Calculated properties

Crystal & Case & Method & Remark & log₁₀ of the net reaction rate per surface site (s⁻¹) at 150 °C, side reactions ignored & log₁₀ of the net reaction rate per surface site (s⁻¹) at 250 °C, side reactions ignored & log₁₀ of the net reaction rate per surface site (s⁻¹) at 350 °C, side reactions ignored \\
\hline
amorphous SiO$_2$ film surface with an areal OH density of 4.1/nm² & reaction O-[C3H9Si]* + Zr(NMe2)4 → O-Zr(NMe2)3* + [C3H9Si]NMe2 (Zr(NMe2)4 = tetrakis(dimethylamido)zirconium) at a full inhibitor layer of (dimethylamino)trimethylsilane (bound by SiMe3(NMe2) + H* → SiC3H9* + C2H7N; 2.8 per nm²), less one molecule per cell,, 1.45 nm² periodic slab, gas held at 10 Pa & transition-state theory on rev-vdW-DF2//r2SCAN+rVV10 & not checked against measurements; one patch of a glass that a learned potential made; the slab has a lower form; with estimated vibrations & -27.1 & -22.9 & -20.1 \\